compound & system & method & remark & optical ionization energy (vertical) for hole detrapping from charge +1 [eV] \\
\hline
monoclinic hafnium oxide & O self-interstitial (O_i), total spin moment of 1 μB in the +1 charge state and 0 μB in the 0 charge state & HISS & the host also self-traps holes; such values missed their lab check & 3.28 \\